First-principles data

Within ωB97M-V//ωB97X-D3(BJ), the encounter complex in the gas-phase protolytic reaction of MoO(NH2)2Cl2 with NH3 yielding MoO(NH2)3Cl and HCl (singlet state) (remark: not checked against measurements) is found to have an enthalpy at 298 K relative to the separated reactants of -64.1 kJ/mol.